Simulation summary

| formula | space group | case | theory | remark | result |
|---|---|---|---|---|---|
| OH-terminated amorphous SiO₂ (4.1 OH nm⁻²) | - | bis(ethylcyclopentadienyl)ruthenium adsorbed on a full inhibitor layer of methanesulfonic acid (bound by MeSO3H + OH* → CH3SO3* + H2O; 3.4 per nm²), 1.45 nm² cell | transition-state theory on r²SCAN+rVV10 | not checked against measurements; one patch of a glass that a learned potential made; the slab has a lower form; with estimated vibrations | Arrhenius activation energy Ea,des for desorption of the intact molecule, T = 250 °C 0.67 eV; log10 of the frequency factor for molecular desorption in s⁻¹ at 250 °C 18.2; lg(k_des/s⁻¹), molecular desorption, T = 150 °C 10.3; lg(k_des/s⁻¹), molecular desorption, T = 250 °C 11.8; lg(k_des/s⁻¹), molecular desorption, T = 350 °C 12.8 |
| bare W(110) slab | - | reaction [C4H12NSi]* + Ta(NMe2)5 → NMe2* + [C4H12NSi]Ta(NMe2)4* (Ta(NMe2)5 = pentakis(dimethylamido)tantalum) at a full inhibitor layer of bis(dimethylamino)dimethylsilane (bound by SiMe2(NMe2)2 → SiC4H12N* + C2H6N*; 1.3 per nm²), 1.48 nm² cell, gas at 10 Pa | transition-state theory on optB88-vdW//r²SCAN+rVV10 | not checked against measurements; from a constrained structure, not a true saddle; with estimated vibrations | log10 of the rate constant from the adsorbed state in s⁻¹ at 250 °C -33.1 |
| a free-standing (0001) film of 6 cation layers cut from wurtzite (P63mc) ZnO | - | 2×2 cell, with 2 × (F⁻ added on the positive face and H⁺ added on the negative face) per 36 Å² cell | r²SCAN+rVV10 | not checked against measurements; sensitive to the arrangement of H | vacuum level of the positively polarized surface relative to the negatively polarized surface 2.09 eV |
| amorphous InGaZnO₄ with a surface OH density of 6.9 nm⁻² | - | surface Ga atom (bonded to 3 O, and to O of the adsorbate; 1.0 Å below the adsorbate-free surface's top heavy atom) beside adsorbed atomic O, coverage 0.86 per nm² | r²SCAN ΔSCF on r²SCAN+rVV10 geometries | its lab check passed, but had no case like this; one small patch, and a learned potential made the glass; the surface is metastable, as it has a lower form; its calibration, in a metal, may not carry over; a bond of the surface opens | Ga 2p3/2 BE (vs. E_vac of the adsorbate-free surface, one-point calibration to experiment) 1122.14 eV |
| the gas-phase dissociative electron attachment e⁻ + PdI2 → PdI + I⁻ | - | - | PBE0-D3(BJ)//ωB97X-D3(BJ) | not checked against measurements | thermodynamic energy threshold E_thr at 0 K -1.35 eV |
| hydroxylated monoclinic ZrO2(001), with 7.5 bridging OH per nm² | - | reaction O-H* + MoO2Cl2 → O-MoO2Cl* + HCl (first ligand exchange), 1.07 nm² cell | r²SCAN+rVV10 | not checked against measurements | ΔE_ads before reaction (negative if bound) -2.07 eV; overall reaction energy, from separated reactants to separated products -1.38 eV; E_rxn with the gaseous product still adsorbed, relative to the separated reactants -1.63 eV; desorption energy of the gas-phase product 0.25 eV |
| monoclinic gallia | - | Mg-on-Ga substitution, charge 0, spin 1/2, on the Ga site with 6 O at a mean 2.00 Å, about C1 symmetry, nucleus: Ga with 4 O at 1.81 to 1.92 Å, 1.92 Å from the atom with the most spin | r²SCAN on HSE06 geometries | the isotropic part lacks core polarization; in a test radical the isotropic part was over 25% off the all-electron value | Fermi contact term for ⁶⁹Ga -75.2 MHz; dipolar hyperfine coupling T(⁶⁹Ga) (A∥ = A_iso + 2T) 1.86 MHz |
| Ir | Fm-3m | jump of one solute Ag atom into a neighboring Ir vacancy, 2.72 Å jump with fractional vector 0, 0.5, 0.5 | PBEsol + a wind-force scattering model | the same calculation in r2SCAN missed its lab check; the calculated sign isn't robust; its sign is often wrong in transition metals | electron-wind coefficient K = Z*_wind ρ for current along the jump (negative for a push along the electron flow) -1 uOhm cm |
| lone aluminum atom on a free-standing one-layer 1H-NbS₂ membrane with one vacant S column (two S atoms missing) | - | - | r²SCAN+rVV10 on rev-vdW-DF2 geometries | this method missed its lab check; noisy, as this method makes the sheet falsely magnetic | binding strength at the deepest site, measured from the isolated atom (positive if bound) 4.18 eV; saddle-point energy for permeation relative to the free atom -2.24 eV; ΔE at the most stable site, relative to an adatom on the defect-free sheet -0.42 eV; energy at the through-sheet saddle point with respect to an adatom on the defect-free sheet 1.52 eV |
| amorphous indium gallium zinc oxide with an atomic ratio of In:Ga:Zn = 3:1:2 | - | O atom (bonded to 3 In and 1 Zn; 3.17 Å from the defect) at an O vacancy holding one H (charge -1; as H on metal; the missing O was bonded to 3 In; nearest metals In at 1.5 Å, In at 2.2 Å, Ga at 2.5 Å, In at 2.7 Å and In at 3.5 Å) | r²SCAN | such values missed their lab check; a learned potential made the glass; it may ionize in a larger cell; metals trap two of the electrons, and in HSE06 such forms are almost never as stable as charge +1; includes a lasting rearrangement of the glass | ¹⁷O quadrupolar coupling constant C_Q -1.83 MHz; quadrupolar asymmetry 0.48 |
| an isolated pair of neutral P and Kr atoms | - | lowest electronic state found, spin-unrestricted | scalar-relativistic r²SCAN | - | number of excess majority-spin electrons at a distance of 1.1 Å 1; number of excess majority-spin electrons at a distance of 1.2 Å 1; number of excess majority-spin electrons at a distance of 1.3 Å 1; number of excess majority-spin electrons at a distance of 1.4 Å 1; number of excess majority-spin electrons at a distance of 1.5 Å 1; number of excess majority-spin electrons at a distance of 1.6 Å 1 |
| the reaction Ta(NH3)I3* → Ta(NH3)I2* + I* on N-terminated ε-TaN(10-11) | - | - | RPBE//rev-vdW-DF2 | this method puts whole depositions too far uphill | energy of reaction with all species adsorbed separately -0.82 eV |